Computed values

ferroelectric H$_2$O$_4$PRb (space group Fdd2, #43), 300 K; r²SCAN; frequency below which heat is carried in 100 nm grains (50%) 48 cm-1; frequency below which heat is carried in 100 nm grains (90%) 224 cm-1
phenacite (Be$_2$O$_4$Si); r²SCAN (remark: without LO-TO splitting); top optical phonon 1031 cm-1